- orthorhombic CuHgAlTe3 [C2221]: DFT-HSE06 net moment 0.00 μB/atom
- orthorhombic LiGaGeO4 [Imma]: DFT-HSE06 net moment 0.00 μB/atom